DFT (r2SCAN) predicts that AuInGeS4 (#82) has a CBM effective mass of 0.19 m0.